otherwise H-covered Ge(110), reaction SiH2Cl* → SiH* + HCl(g) (elimination from an adsorbed fragment; the group's Cl leaves with one of its own H atoms) at two bonded surface atoms (Ge-SiH2Cl and Ge-H), 1.36 nm² cell
functional: ωB97M-V//r2SCAN+rVV10
remark: not checked against measurements
reaction energy including product desorption: 3.05 eV
ΔE<sub>r</sub> to the adsorbed product state, prior to desorption: 2.84 eV
E<sub>des</sub> of the gaseous product: 0.21 eV

bixbyite In2O3 (Ia-3), interstitial Cu, charge +1
functional: r2SCAN + T-matrix
remark: not checked against measurements; the defect's scattering is probably a little low; a weak resonance can come from the cell's size; rough, as an atom is too loosely held to be harmonic
resonant frequency of phonon–defect scattering: 1.3 THz

subsurface P interstitial in Al(111), most stable subsurface site at depths of 2.15 to 4.3 Å, 2.0 P per nm²
functional: rev-vdW-DF2
remark: a host atom moved far off its site; metastable, as a structure with a displaced host atom lies lower
greatest distance moved by a host atom: 1.43 Å
deformation energy E<sub>def</sub> of the host lattice: 1.74 eV

4H-SiC (P6<sub>3</sub>mc), chromium substituting for carbon (CrC), Wyckoff 2a site with 4 Si neighbours, mean distance 1.89 Å, chemical potentials set to the elemental phases
functional: rev-vdW-DF2 with HSE06 band edges
remark: not checked against measurements
defect formation energy E^f for a mid-gap Fermi level: 6.13 eV
ground-state defect charge for E<sub>F</sub> − E<sub>V</sub> = E<sub>g</sub>/2: 1 e

Ru(0001)-(2×2) with 0.25 ML of O in hcp sites, surface Ru atom (bonded to 9 Ru, and to Cl of the adsorbate; 1.2 Å below the adsorbate-free surface's top heavy atom) beside intact adsorbed Si(nPr)Cl3, surface concentration Γ = 0.99 nm⁻²
functional: r2SCAN ΔSCF on r2SCAN+rVV10 geometries
remark: its lab check passed, but had no case like this; at best metastable, as a reacted form is lower
Ru 3d5/2 core-level binding energy relative to E<sub>F</sub> (calibrated against one experimental peak): 279.58 eV
Ru 3d5/2 BE shift from the substrate signal: -0.41 eV
Ru 3d5/2 XPS shift due to initial-state effects, measured from the substrate's own peak: -0.38 eV
final-state relaxation term in BE(Ru 3d5/2) − BE(substrate Ru 3d5/2): -0.03 eV

amorphous Ga-Zn oxide (Ga:Zn = 5:1), O atom (bonded to 3 Ga; 3.03 Å from the defect) at interstitial H (charge -1; as a hydroxyl; nearest metals Ga at 2.6 Å, Zn at 2.7 Å, Ga at 3.1 Å, Ga at 3.2 Å and Ga at 3.3 Å)
functional: r2SCAN meta-GGA
remark: such values missed their lab check; a learned potential made the glass; metals trap two of the electrons, and in HSE06 such forms are almost never as stable as charge +1; includes a lasting rearrangement of the glass
¹⁷O NMR quadrupolar coupling parameter C_Q: 4.38 MHz
asymmetry parameter η of the electric field gradient tensor: 0.49

amorphous InGaZnO_x (In/Ga/Zn molar ratio 1/1/2), O atom (neighbours Ga at 1.82 Å (which has 4 O), In at 2.09 Å (5 O), In at 2.13 Å (5 O); 2.74 Å from the defect) at an O vacancy (charge +2; the missing O was bonded to 1 In and 2 Ga; nearest metals In at 2.2 Å, Ga at 3.0 Å, Ga at 3.0 Å, Zn at 3.1 Å and Ga at 3.4 Å), spectrum broadened by 1 eV, photon energies calibrated using the experimental ZnO peak
functional: r2SCAN with half a core hole
remark: not checked against measurements; a learned potential made the glass
O K-edge XANES peak height (absolute cross section, peak 1 of 3): 0.77 Mb
O K-edge XAS intensity at the top of peak 2 of 3 (as a cross section): 0.98 Mb
absolute height of the 3rd of 3 oxygen K-edge absorption peaks: 1.06 Mb

rutile TiO<sub>2</sub>, (101) film retaining 25% of the pseudomorphic strain on WO<sub>2</sub>, P1 structure
functional: r2SCAN+rVV10
remark: not checked against measurements; its symmetry isn't settled
strain energy with respect to the stress-free structure: 10.4 meV per formula unit
mean in-plane stress σ<sub>∥</sub> (tension positive): 4.1 GPa
in-plane strain ε<sub>∥</sub> applied via the basal lattice parameter (> 0 for tension): 1.65 %
in-plane strain ε<sub>c</sub> imposed through lattice constant c (tensile > 0): -1.51 %